## amorphous form of InGaZnO4, In atom (bonded to 5 O; to 6 O without the defect; 2.36 Å from the defect) at an O vacancy holding two H (charge +2; as one H on metal and a hydroxyl; the missing O was bonded to 3 In and 1 Ga; nearest metals In at 2.1 Å, In at 2.2 Å, Ga at 2.3 Å, In at 2.4 Å and Ga at 3.4 Å)
r²SCAN results
remark: not checked against measurements; a learned potential made the glass; without the cell's charged background, about 0.2 eV higher per unit of positive charge; with the core hole its sign may differ
initial-state In 1s binding energy relative to the average for indium in the defect-free film: 0.66 eV
initial-state chemical shift of the In 1s XPS binding energy from the same atom's defect-free value: 0.25 eV

## amorphous In-Ga-Zn-O (In:Ga:Zn = 10:1:1), In atom (bonded to 6 O; 2.72 Å from the defect) at interstitial H (charge -1; as a hydroxyl; nearest metals In at 2.6 Å, Zn at 2.6 Å, In at 2.7 Å, In at 2.8 Å and Zn at 2.9 Å)
r²SCAN results
remark: not checked against measurements; a learned potential made the glass; it may ionize in a larger cell; metals trap two of the electrons, and in HSE06 such forms are almost never as stable as charge +1; without the cell's charged background, about 0.2 eV higher per unit of positive charge; with the core hole its sign may differ
initial-state In 1s binding energy relative to the average for indium in the defect-free film: 0.20 eV
initial-state chemical shift of the In 1s XPS binding energy from the same atom's defect-free value: 0.10 eV

## amorphous form of In2O3, In atom (bonded to 5 O; 3.24 Å from the defect) at an O vacancy holding one H (charge +1; as H on metal; the missing O was bonded to 4 In; nearest metals In at 2.2 Å, In at 2.2 Å, In at 2.4 Å, In at 2.6 Å and In at 3.6 Å)
r²SCAN results
remark: not checked against measurements; a learned potential made the glass; includes a lasting rearrangement of the glass; without the cell's charged background, about 0.2 eV higher per unit of positive charge; with the core hole its sign may differ
initial-state In 1s binding energy relative to the average for indium in the defect-free film: 0.35 eV
initial-state chemical shift of the In 1s XPS binding energy from the same atom's defect-free value: 0.20 eV

## amorphous In-Ga-Zn-O (In:Ga:Zn = 1:2:1), In atom (bonded to 6 O; 3.77 Å from the defect) at interstitial H (charge -1; as H on metal; nearest metals Zn at 1.6 Å, Ga at 1.8 Å, In at 3.1 Å, Ga at 3.2 Å and Ga at 3.2 Å)
r²SCAN results
remark: not checked against measurements; a learned potential made the glass; usually not the lowest form at this charge; without the cell's charged background, about 0.2 eV higher per unit of positive charge; with the core hole its sign may differ
initial-state In 1s binding energy relative to the average for indium in the defect-free film: -0.53 eV
initial-state chemical shift of the In 1s XPS binding energy from the same atom's defect-free value: 0.21 eV

## amorphous In-Ga-Zn-O (In:Ga:Zn = 5:1:6), In atom (neighbours O at 2.04, 2.08, 2.17, 2.17 and 2.27 Å; nearest metal Zn at 3.06 Å), defect-free, melt-quenched sample 1
r²SCAN results
remark: not checked against measurements; a learned potential made the glass
initial-state In 1s binding energy relative to the average for indium in the defect-free film: -0.01 eV

## amorphous In-Zn oxide (In:Zn = 2:1), In atom (bonded to 6 O; 3.88 Å from the defect) at an O vacancy holding two H (charge +2; as one H on metal and a hydroxyl; the missing O was bonded to 2 In and 2 Zn; nearest metals In at 2.0 Å, Zn at 2.1 Å, In at 2.7 Å, Zn at 3.3 Å and Zn at 3.4 Å)
r²SCAN results
remark: not checked against measurements; a learned potential made the glass; without the cell's charged background, about 0.2 eV higher per unit of positive charge; with the core hole its sign may differ
initial-state In 1s binding energy relative to the average for indium in the defect-free film: 0.17 eV
initial-state chemical shift of the In 1s XPS binding energy from the same atom's defect-free value: 0.07 eV

## amorphous In-Ga-Zn oxide (In:Ga:Zn = 2:1:1), In atom (bonded to 6 O; 3.76 Å from the defect) at interstitial H (charge -1; as H on metal; nearest metals In at 1.7 Å, Zn at 2.3 Å, Ga at 3.0 Å, In at 3.4 Å and In at 3.4 Å)
r²SCAN results
remark: not checked against measurements; a learned potential made the glass; usually not the lowest form at this charge; without the cell's charged background, about 0.2 eV higher per unit of positive charge; with the core hole its sign may differ
initial-state In 1s binding energy relative to the average for indium in the defect-free film: 0.44 eV
initial-state chemical shift of the In 1s XPS binding energy from the same atom's defect-free value: -0.06 eV

## amorphous In-Ga-Zn oxide (In:Ga:Zn = 3:2:1), In atom (neighbours O at 2.13, 2.19, 2.20 and 2.30 Å; H at 1.77 Å; nearest metal Ga at 2.92 Å; 1.77 Å from the defect) at an O vacancy holding one H (charge -1; as H on metal; the missing O was bonded to 2 In and 1 Zn; nearest metals In at 2.0 Å, Zn at 2.3 Å, In at 2.5 Å, Ga at 2.8 Å and Ga at 3.4 Å)
r²SCAN results
remark: not checked against measurements; a learned potential made the glass; it may ionize in a larger cell; metals trap two of the electrons, and in HSE06 such forms are almost never as stable as charge +1; without the cell's charged background, about 0.2 eV higher per unit of positive charge; with the core hole its sign may differ
initial-state In 1s binding energy relative to the average for indium in the defect-free film: 0.81 eV
initial-state chemical shift of the In 1s XPS binding energy from the same atom's defect-free value: 0.31 eV

## a-In-Zn-O (cation ratio In:Zn = 1:1), In atom (bonded to 5 O; 2.18 Å from the defect) at an O vacancy (charge +2; the missing O was bonded to 3 In and 1 Zn; nearest metals Zn at 2.1 Å, In at 2.2 Å, In at 2.5 Å, In at 2.7 Å and Zn at 3.4 Å)
r²SCAN results
remark: not checked against measurements; a learned potential made the glass; without the cell's charged background, about 0.2 eV higher per unit of positive charge; with the core hole its sign may differ
initial-state In 1s binding energy relative to the average for indium in the defect-free film: 0.19 eV
initial-state chemical shift of the In 1s XPS binding energy from the same atom's defect-free value: 0.39 eV

## a-In-Ga-O (cation ratio In:Ga = 1:1), In atom (bonded to 4 O and 1 H; to 5 O without the defect; 1.94 Å from the defect) at an O vacancy holding one H (charge +1; as H on metal; the missing O was bonded to 2 In and 1 Ga; nearest metals Ga at 1.7 Å, In at 2.1 Å, In at 2.8 Å, Ga at 3.1 Å and Ga at 3.2 Å)
r²SCAN results
remark: not checked against measurements; a learned potential made the glass; without the cell's charged background, about 0.2 eV higher per unit of positive charge; with the core hole its sign may differ
initial-state In 1s binding energy relative to the average for indium in the defect-free film: 0.60 eV
initial-state chemical shift of the In 1s XPS binding energy from the same atom's defect-free value: 0.75 eV

## amorphous In-Ga-Zn-O (In:Ga:Zn = 3:1:2), In atom (bonded to 6 O; 3.31 Å from the defect) at interstitial H (charge -1; as H on metal; nearest metals Zn at 1.6 Å, In at 2.1 Å, Zn at 2.6 Å, Zn at 2.7 Å and Zn at 3.1 Å)
r²SCAN results
remark: not checked against measurements; a learned potential made the glass; usually not the lowest form at this charge; without the cell's charged background, about 0.2 eV higher per unit of positive charge; with the core hole its sign may differ
initial-state In 1s binding energy relative to the average for indium in the defect-free film: 0.20 eV
initial-state chemical shift of the In 1s XPS binding energy from the same atom's defect-free value: -0.13 eV

## amorphous In-Ga-Zn-O (In:Ga:Zn = 3:1:1), In atom (bonded to 5 O; to 6 O without the defect; 2.63 Å from the defect) at interstitial H (charge +1; as a hydroxyl; nearest metals Ga at 2.6 Å, In at 2.6 Å, In at 2.6 Å, In at 3.0 Å and Zn at 3.2 Å)
r²SCAN results
remark: not checked against measurements; a learned potential made the glass; without the cell's charged background, about 0.2 eV higher per unit of positive charge; with the core hole its sign may differ
initial-state In 1s binding energy relative to the average for indium in the defect-free film: 0.18 eV
initial-state chemical shift of the In 1s XPS binding energy from the same atom's defect-free value: 0.17 eV

## amorphous In-Ga-Zn-O (In:Ga:Zn = 4:1:1), In atom (neighbours O at 2.13, 2.17, 2.21, 2.22, 2.23 and 2.25 Å; nearest metal Zn at 3.07 Å; 2.38 Å from the defect) at interstitial H (charge +1; as a hydroxyl; nearest metals In at 2.4 Å, In at 2.6 Å, In at 2.7 Å, Zn at 2.7 Å and In at 3.1 Å)
r²SCAN results
remark: not checked against measurements; a learned potential made the glass; without the cell's charged background, about 0.2 eV higher per unit of positive charge; with the core hole its sign may differ
initial-state In 1s binding energy relative to the average for indium in the defect-free film: 0.32 eV
initial-state chemical shift of the In 1s XPS binding energy from the same atom's defect-free value: 0.39 eV

## amorphous In-Ga-Zn-O (In:Ga:Zn = 4:2:3), In atom (bonded to 5 O; 3.60 Å from the defect) at an O vacancy holding one H (charge -1; as H on metal; the missing O was bonded to 1 In, 1 Ga and 1 Zn; nearest metals Ga at 1.4 Å, In at 1.8 Å, Zn at 2.2 Å, In at 3.2 Å and Zn at 3.3 Å)
r²SCAN results
remark: not checked against measurements; a learned potential made the glass; it may ionize in a larger cell; metals trap two of the electrons, and in HSE06 such forms are almost never as stable as charge +1; without the cell's charged background, about 0.2 eV higher per unit of positive charge; with the core hole its sign may differ
initial-state In 1s binding energy relative to the average for indium in the defect-free film: -0.22 eV
initial-state chemical shift of the In 1s XPS binding energy from the same atom's defect-free value: -0.04 eV

## amorphous In-Ga oxide (In:Ga = 3:1), In atom (bonded to 5 O; to 6 O without the defect; 2.15 Å from the defect) at an O vacancy (charge 0; the missing O was bonded to 3 In; nearest metals In at 1.7 Å, In at 2.0 Å, In at 2.1 Å, In at 3.7 Å and In at 3.7 Å)
r²SCAN results
remark: not checked against measurements; a learned potential made the glass; the structure isn't a minimum in HSE06; it may ionize in a larger cell; with the core hole its sign may differ
initial-state In 1s binding energy relative to the average for indium in the defect-free film: 0.15 eV
initial-state chemical shift of the In 1s XPS binding energy from the same atom's defect-free value: 0.63 eV